Simulation summary

1. In2GaAlAsP3 in Cm: PET-OMAD-S (machine-learned potential) transverse sound velocity vt of the polycrystalline aggregate 2.753 km/s, θD from elastic constants 320.0 K
2. Heusler LiPd2Ge in Fm-3m, neutral Ge-on-Pd antisite, 32-atom cell: DFT-LDA near-Fermi-level density of states (DOS, window half-width ≈ 0.4 eV) 0.374 states/eV per atom